DFT results

Calculations on InAl2GaBAs5 (Cm) with DFT-LDA yield a mean atomic volume of 21.1 Å³ per atom.
With PET-OMat-S (machine-learned potential), we obtain for CaMg2VO4 (Cmmm) (remark: not the ground state) a G_VRH of 96.55 GPa, a VRH Young's modulus of 233.4 GPa, a largest normal-mode wavenumber at the simulation cell's Brillouin-zone center of 561.9 cm-1, an excess enthalpy over a mechanical mixture of Cmmm Mg3VO4 and Cmmm Ca3VO4 of 64.74 meV per atom, a Poisson's ratio (Voigt–Reuss–Hill average) of 0.209 and a longitudinal acoustic velocity (polycrystalline average) of 8.317 km s⁻¹.
With r²SCAN, we obtain for Mg2La2Pd (I4/mmm) (+1.5% biaxial strain in the (001) plane) (remark: without LO-TO splitting) a highest-frequency Γ mode without LO–TO splitting of 210 cm-1.
Calculations on TiAu4 (I4/m) with WC yield a N(E) within ~0.4 eV of E_F of 0.745 states/eV per atom.